According to r2SCAN, C₅SiTi₄W₂ in P3m1, #156 (on the lattice of W2Mo4C5Si) has a calculated Eg of 0.00 eV.
According to SCAN, CrB-type scandium monosilicide has an electronic DOS in a window of about ±0.2 eV centered on the Fermi energy of 0.480 states/eV per atom and an avg. Fermi velocity vF of 4.541 10⁵ m/s.